Computed values

r²SCAN gives Sr3V2O8 [R-3m] (remark: without LO-TO splitting) a maximum zone-center phonon frequency (no LO-TO splitting) of 900 1/cm.